Simulation summary

Q: What does ωB97M-V without VV10//ωB97X-D3(BJ) give for gaseous In(C5Me5) (name: (pentamethylcyclopentadienyl)indium) (remark: not checked against measurements)?
A: The mean static electronic polarizability is 23.9 Å³.

Q: What does PBEsol ΔSCF on r²SCAN+rVV10 geometries give for an Al atom (bonded to O and 2 C, and to O of the surface) of intact adsorbed AlMe2(OiPr) on bare a-InGaZnO4 (0.86 nm⁻² coverage) (remark: not checked against measurements; one small patch, and a learned potential made the glass)?
A: The core-level Al 2p3/2 binding-energy shift (relative to Al bonded to O and 2 C in gaseous AlMe2(OiPr)) is -0.95 eV.

Q: What does rev-vdW-DF2 give for CHCCHCO* → CHCCHC* + O* on Rh(111) (remark: this method missed its lab check)?
A: The activation barrier from the adsorbed reactant is 1.66 eV and the energy of the transition state relative to the gas-phase reactant is -2.46 eV.

Q: What does rev-vdW-DF2 give for solid Al(C7H13N2)(Me)2 (C7H13N2 has SMILES CN=C(C)C=C(C)[N-]C) (molecular crystal, space group Pmmn, 2 formula units per primitive cell) (remark: this method missed its lab check on differences between like compounds; melting and decomposition are ignored; this method overstates metal-organics' vapor pressures, on average over tenfold; this functional's sublimation energies depend on the pseudopotentials)?
A: The log10 of the vapor pressure in Pa (25 °C) is -1.5, the log10 of the vapor pressure in Pa (50 °C) is -0.1, the log10 of the vapor pressure in Pa (100 °C) is 2.0, the log10 of the vapor pressure in Pa (150 °C) is 3.7 and the sublimation temperature at a vapor pressure of 1 Torr is 376 K.

Q: What does HSE06 give for In_Ge in zinc-blende Ge0.5Si0.5 (ordered structure, -1 charge state)?
A: The on-site force constant of In (in any direction) is 11.2 eV/Å².

Q: What does ωB97X-D3(BJ) give for the gas-phase oxidative-addition pathway from Ir(CH2CHCH2)(CO)3 + SiH2Cl2 to Ir(CH2CHCH2)(SiH2Cl)Cl(CO)3?
A: The reaction entropy at 298 K and 1 bar is -161.7 J/(mol K) and the zero-point contribution to the reaction enthalpy is 2.8 kJ/mol.

Q: What does harmonic transition-state theory on rev-vdW-DF2 give for Al(N(CH3)2)3F* → Al(N(CH3)2)3* + F* on the Al/Rh-terminated RhAl(110) surface (remark: this method missed its lab check on barriers)?
A: The log10 of the forward rate constant in s⁻¹ (200 °C) is 4.6, the log10 of the forward rate constant in s⁻¹ (300 °C) is 6.3, the log10 of the forward rate constant in s⁻¹ (400 °C) is 7.4 and the log10 of the backward rate constant in s⁻¹ (300 °C, per site at unit coverages) is 7.1.

Q: What does HSE06-D3(BJ)//r²SCAN+rVV10 give for a neutral S atom on Si's site in Si(001)-(2×1)-H surface (2.36 nm² surface cell) (remark: r2SCAN+rVV10 missed its lab check; includes a rearrangement of the surface)?
A: The segregation energy from the ninth atomic layer to the top atomic layer (negative if favourable) is -0.81 eV and the segregation energy from the ninth atomic layer to the third atomic layer (under a dimer row) (negative if favourable) is -0.55 eV.

Q: What does r2SCAN give for Si-doped wurtzite Al0.75Sc0.25N with Si on 6.25% of cation sites and charge-compensating vacancies on 2.08% of cation sites ((0001) film, +3% epitaxial strain, one Al32Sc12Si3N48 SQS supercell, single-domain state) (remark: the same calculation in r2SCAN+rVV10 missed its lab check; functionals disagree widely)?
A: The piezoelectric constant d33,f of a clamped film (along its normal) is 18.33 pm/V.

Task: estimate the optB88-vdW//rev-vdW-DF2 result for the reaction CH3NCH2* → CH3NCH* + H* on Si-terminated hexagonal MoSi2(10-11) (remark: the same calculation in rev-vdW-DF2 missed its lab check).
Answer: activation barrier from the adsorbed reactant 1.06 eV and energy of the transition state relative to the gas-phase reactant -0.93 eV

Task: estimate the a collision-limit estimate on CCSD(T)//PBE0-D3(BJ) result for the gas-phase reaction ZrCl4(PMe3) → ZrCl4 + PMe3 (remark: not checked against measurements).
Answer: log10 of an upper bound on the high-pressure rate constant in s⁻¹ (200 °C) 7.4, log10 of an upper bound on the high-pressure rate constant in s⁻¹ (300 °C) 9.3 and log10 of an upper bound on the high-pressure rate constant in s⁻¹ (400 °C) 10.6

Q: What does scalar-relativistic CCSD(T) give for the cobalt–zinc neutral-atom pair in isolation (lowest electronic state found, classical scattering, repulsive part of the potential, vs. center-of-mass energy) (remark: not checked against measurements; less sure, as one determinant describes the pair poorly)?
A: The momentum-transfer cross section (at 100 eV) is 3.48 Å² and the momentum-transfer cross section (at 300 eV) is 2.15 Å².